First-principles data

Task: estimate the r2SCAN+SOC result for YZn2Ga2 (I4/mmm).
Answer: enthalpy of formation -0.48 eV/atom

Task: estimate the AM05 result for Al2CuNi (No. 123) (remark: without LO-TO splitting).
Answer: highest-frequency Γ mode without LO–TO splitting 353 cm^-1

Q: What does r2SCAN give for Al8CoTi2 (No. 123)?
A: The enthalpy of formation is -0.43 eV/atom.

Task: estimate the PBEsol result for Al4P3As (Amm2) (-1.5% biaxial strain in the (010) plane).
Answer: volume 20.6 Å3/atom

Q: What does HSE06 give for TiO2 (No. 154)?
A: The theoretical band-gap energy is 5.03 eV.
Measurements on TiO2 (phase not stated) find a band gap of 3.22 eV.

Q: What does HISS give for PbHg4Se2Te3 (I-4m2)?
A: The volume is 34.4 Å3/atom.

Task: estimate the TASK result for NaScS2 (No. 166).
Answer: theoretical band-gap energy 3.02 eV

Q: What does PET-OMat-S (machine-learned potential) give for GaRe3 (No. 225)?
A: The enthalpy of formation is 0.24 eV/atom.